PET-OMat-S (machine-learned potential) run on Ge₄Ni₃Pd [Pm] finished: lowest optical phonon at the zone centre (negative if imaginary) = 92.91 cm⁻¹
PBEsol run on AlCo₂Ir [Immm], uniaxially strained by -1.5% along [100] finished: mean Fermi velocity = 2.315 10⁵ m/s, spin polarisation near the Fermi level = -49.56 %, largest spin moment on one atom = 1.521 μB, energy relative to the unstrained cell = 1.849 meV/atom, uniaxial stress, positive in tension = -3.503 GPa
PBE run on NaTl [Fd3̄m], biaxially strained by +1% in the (110) plane finished: density = 6.559 g/cm³, mean distance to the nearest neighbour = 3.324 Å, shortest distance from Tl to its first shell of neighbours = 3.322 Å, longest distance from Tl to its first shell of neighbours = 3.365 Å, strain normal to the (110) plane = -0.629 %
PBE run on Fe₂MnNi₅Pt₄ [P4mm], uniaxially strained by +3% along [001] finished: magnetic moment = 1.17 μB/atom